Simulation summary

At the PBEsol on HSE06 geometries level, ruthenium on the hafnium site (Ru_{Hf}) in monoclinic HfO2 (charge -1, spin 1/2, about C1 symmetry, nucleus: Ru with 6 O at 1.99 to 2.23 Å, part of the defect and with the most spin) (remark: transition-metal guests' couplings missed their lab check; the orbital term is left out, and may be large) shows an isotropic ¹⁰¹Ru hyperfine coupling a of 44.7 MHz and an axial ¹⁰¹Ru hyperfine coupling b (A∥ = a + 2b) of -31.6 MHz.